First-principles data

ordered PdGe₀.₅Si₀.₅ in Fm3̄m by MACE-MPA-0 (machine-learned potential) → G_VRH 4.36 GPa, modulus of elasticity (Hill average) 12.94 GPa, second-order elastic constant C11 141.6 GPa, second-order elastic constant C12 119.7 GPa, second-order elastic constant C44 2.09 GPa, Hill-averaged Poisson ratio 0.483
Na2Hf3ZrN6 in Cm by MACE-MPA-0 (machine-learned potential) → G_VRH 76.40 GPa, modulus of elasticity (Hill average) 191.8 GPa, highest zone-center phonon frequency of the computed cell 609.0 cm^-1, formation energy referenced to the P3̄m1 phases of NaHf₂N₃ and NaZr₂N₃ 2.411 meV atom⁻¹, Hill-averaged Poisson ratio 0.255, aggregate compressional wave velocity VP 5.340 km s⁻¹
Ge1 O8 Pb3 in R3̄ by PBEsol → G_VRH 69.23 GPa, modulus of elasticity (Hill average) 182.6 GPa, second-order elastic constant C11 276.7 GPa, second-order elastic constant C12 133.0 GPa, second-order elastic constant C13 96.42 GPa, second-order elastic constant C33 305.6 GPa
Ge1 Nb1 Pd1 Si1 in Pmn2₁ by PET-OMat-S (machine-learned potential) → G_VRH 43.18 GPa, modulus of elasticity (Hill average) 117.3 GPa, Hill-averaged Poisson ratio 0.358, aggregate compressional wave velocity VP 5.117 km s⁻¹, isotropic aggregate VS 2.404 km s⁻¹, θD^el 315.4 K